Calculated properties

With RPBE//r2SCAN+rVV10, we obtain for the reaction Si-H* + TaCl5 → Si-TaCl4* + HCl (ligand exchange on a hydrogen-ended surface) on 2×1-reconstructed Si(100) surface with each dimer atom capped by a single hydrogen atom (1.18 nm² supercell) (remark: not checked against measurements) an E_ads before reaction (negative = bound) of 0.40 eV, an E(separated products) − E(separated reactants) of 1.36 eV, a reaction energy ΔE_r before product desorption, referenced to the separated reactants of 1.76 eV and a gaseous product desorption energy of -0.40 eV.
Calculations on InP (indium phosphide) (space group F-43m) (under uniaxial strain perpendicular to (111), in-plane lattice parameters fixed) with DFT-PBEsol yield a true stress at 16.1% tensile strain of 11.9 GPa, a true stress at 18% tensile strain of 11.8 GPa and a true stress at 21% tensile strain of 10.5 GPa.
With DFT-r2SCAN, we obtain for H interstitial in amorphous In-Ga-Zn-O (In:Ga:Zn = 2:1:2) (average over sites) (remark: a learned potential made the glass; not checked against measurements; leaves out levels buried in the valence band, so may be too shallow; some of its traps are shallow in r2SCAN, and may ionise in a larger cell) a filled Kohn-Sham defect level relative to the conduction band minimum (charge -1, as a hydroxyl beside two trapped electrons) of -0.16 eV.
With DFT-PBEsol, we obtain for Ru substituting for Al at the Σ3 (112)[1-10] symmetric tilt grain boundary in CsCl-type RhAl (one solute atom per 0.87 nm²) (remark: not checked against measurements; a lower, rearranged form isn't counted) a ΔE_seg for the lowest-energy segregation site, bulk RhAl substitutional reference (negative = attractive) of -1.08 eV.
With DFT-r2SCAN, we obtain for an O atom (bonded to 1 Ga and 3 Zn; 2.94 Å from the defect) at interstitial H (charge -1; as H on metal; nearest metals Zn at 1.7 Å, Zn at 1.7 Å, Zn at 2.4 Å, Zn at 3.1 Å and In at 3.1 Å) in a-InGaZnO (In:Ga:Zn = 1:3:2) (remark: such values missed their lab check; a learned potential made the glass; usually not the lowest form at this charge; the sign means little, as η is near 1) an electric quadrupole coupling constant C_Q of the O-17 nucleus of -3.56 MHz and an asymmetry η_Q of the quadrupole coupling tensor of 0.92.
Calculations on e + TaF5(PH3) → F + TaF4(PH3)+ + 2e (dissociative ionization, gas phase) with PBE0-D3(BJ)//ωB97X-D3(BJ) (remark: not checked against measurements) yield a thermodynamic threshold (T = 0 K) of 12.60 eV.
With r2SCAN+rVV10, we obtain for the reaction Hf-O-H* + GaMe3 → Hf-O-GaMe2* + CH4 (next cycle's ligand exchange; following O-H* + HfCl4 → O-HfCl3* + HCl and then O-HfCl3* + H2O → O-HfCl2(OH)* + HCl and then O-HfCl2(OH)* + H2O → O-HfCl(OH)2* + HCl and then O-HfCl(OH)2* + H2O → O-Hf(OH)3* + HCl; the grafted Hf is bonded to one O and one OH of the surface) on α-cristobalite SiO2(101) with single silanols (one OH per surface Si) at 4.9 per nm² (1.63 nm² surface cell) (remark: this method missed its lab check on barriers) a forward reaction barrier from the adsorbed state of 0.74 eV, a saddle-point energy relative to the separated reactants of -0.15 eV, an E_b,rev referenced to the adsorbed products of 1.44 eV and a ΔE‡_overall, largest rise from any state to a subsequent one, desorption step included of 0.74 eV.
Calculations on an O atom (bonded to 1 In and 2 Ga; 3.30 Å from the defect) at an O vacancy holding one H (charge -1; as H on metal; the missing O was bonded to 1 In and 2 Ga; nearest metals Ga at 1.6 Å, Ga at 2.2 Å, In at 2.5 Å, Ga at 2.7 Å and Ga at 3.5 Å) in amorphous In-Ga-Zn oxide (In:Ga:Zn = 2:3:1) with LAK on r2SCAN geometries (remark: such values missed their lab check; a learned potential made the glass; it may ionize in a larger cell; metals trap two of the electrons, and in HSE06 such forms are almost never as stable as charge +1) yield an electric quadrupole coupling constant C_Q of the O-17 nucleus of -3.44 MHz.
With scalar-relativistic r2SCAN, we obtain for a neutral Os atom interacting with a neutral Bi atom in vacuum (spin treatment: unrestricted, state: lowest found) a twice the total spin projection (2S_z) at 1.1 Å of 1, a twice the total spin projection (2S_z) at 1.2 Å of 1, a twice the total spin projection (2S_z) at 1.3 Å of 1, a twice the total spin projection (2S_z) at 1.4 Å of 1, a twice the total spin projection (2S_z) at 1.5 Å of 1 and a twice the total spin projection (2S_z) at 1.6 Å of 1.
With PBEsol ΔSCF on r2SCAN+rVV10 geometries, we obtain for a Ru atom (in C5H5Ru; bonded to 5 C, and to N of the surface) of the adsorbed product of the step RuCp2 → Ru(C5H5)* + C5H5* on bare, unpassivated (100) TiN (adsorbate coverage of 0.86 per nm²) (remark: not checked against measurements; the product may have lower forms; less sure for a transition metal in a compound) a core-level Ru 3d5/2 binding-energy shift (relative to Ru bonded to 10 C in gaseous RuCp2, after adding the adsorbate-free surface's work function) of -3.31 eV.
Calculations on a C atom (in C7H12HfNO; bonded to 3 H and N; one of 2 alike) of the adsorbed product of the step O-Hf(C5H5)(NMe2)2* + H2O → O-Hf(C5H5)(NMe2)(OH)* + HNMe2 (earlier: HfCp(NMe2)3 binds at O-H and loses NMe2 as HNMe2) on hydroxylated m-ZrO2(-111) at a bridging OH coverage of 4.5 nm⁻² (adsorbate coverage of 0.75 per nm²) with PBEsol ΔSCF on r2SCAN+rVV10 geometries (remark: not checked against measurements; the product may have lower forms) yield a shift in C 1s core-electron binding energy (CEBE) from C coordinated to 3 H and one N in an isolated HfCp(NMe2)3 molecule of -0.57 eV.
Calculations on the reaction Ir(C2H4)2(Cp)* + H* → Ir(C2H4)2* + CpH* on Al/Ir-terminated IrAl(110) with RPBE//rev-vdW-DF2 (remark: this method puts whole depositions too far uphill) yield a reaction energy with each species adsorbed separately of -1.35 eV.
With LC-ωPBE-D3(BJ)/SMD//B3LYP-D4, we obtain for the wet-etch step in which HF in water breaks the Y-O bond of the Y2O3 cluster model Y(OH)F(H2O)-OY(OH)2(H2O) (1 M etchant, 3 more waters treated explicitly, bond from the metal to the incoming group forms first) (remark: this method missed its lab check; the change with temperature is unreliable; another path, with a much lower barrier, may be taken instead; the metal has fewer neighbors than in many solids, so may react far more easily than its film; the metal may hold too few waters; ωB97M-V's barriers on metals are below measured ones; forms with a further bridge, which can be much lower, were left out) a log10 of the reaction rate per bond in 1/s from the Eyring equation at 80 °C with 1 M etchant of 6.7.
Calculations on the reaction SiF3N(CH3)2* → SiF2N(CH3)2* + F* on Si-terminated IrSi(011) (axes b < a < c) with RPBE//rev-vdW-DF2 (remark: the saddle is mainly another motion than the bond's breaking) yield a transition-state energy relative to the gas-phase reactant of 0.43 eV.
With PBE0-D3(BJ)//ωB97X-D3(BJ), we obtain for the gas-phase ion-pair formation e⁻ + AlMe(SH) → AlMe⁺ + SH⁻ + e⁻ (remark: not checked against measurements) a thermodynamic threshold (T = 0 K) of 8.16 eV.
Calculations on the reaction Zn(iPr-amd)* → Zn* + iPr-amd* on Cu(111) (iPr-amd: N,N'-diisopropylacetamidinate) with harmonic transition-state theory on RPBE//rev-vdW-DF2 (remark: the saddle has no imaginary mode on a rigid slab) yield a lg(k_fwd/s⁻¹) at 200 °C of -3.3, a lg(k_fwd/s⁻¹) at 300 °C of -0.8, a lg(k_fwd/s⁻¹) at 400 °C of 0.9 and a log10 of the reverse rate constant in s⁻¹ at 300 °C, per site at unit coverages of 10.5.